First-principles data

CrAuAl2 [Pmn2_1], spin-unpolarized | r2SCAN | calculated density 8.73 g cm⁻³ | cohesive energy of the solid 3.52 eV atom⁻¹ | DOS at the Fermi level 0.997 per eV per atom